DFT results

PBE+D3 run on La2LuAl3O9 (Cmmm) finished: computed band gap = 3.33 eV
MACE-MPA-0 (machine-learned potential) run on LiZnGa2 (P2/m) finished: bulk modulus = 48 GPa
PBEsol run on HfWSe4, 2D sheet finished: mean distance to the nearest neighbour = 2.572 Å, height between the outermost atoms = 3.328 Å, lattice constant a = 3.469 Å, lattice constant b = 6.011 Å, mean distance from the W site to its 6 nearest neighbours = 2.561 Å
LAK run on TiTaW2 (Pmmm) (remark: doubtful: it includes the strain energy of another functional's geometry) finished: energy of formation = 0.08 eV per atom
revPBE run on LiAuO (Cmme) finished: energy of formation = -0.86 eV per atom
LDA run on Li2CrSe2 (P-4m2) finished: density of states within about 0.2 eV of the Fermi level = 0.423 states/eV per atom, spin polarisation near the Fermi level = 99.60 %, largest spin moment on one atom = 3.393 μB
r2SCAN+rVV10 run on Sn2Te3Se (R-3m) (remark: doubtful) finished: density of states within about 0.4 eV of the Fermi level = 0.457 states/eV per atom
vdW-DF run on LaAgZn (P-6m2) finished: lowest optical phonon at the zone centre (negative if imaginary) = 99.49 cm⁻¹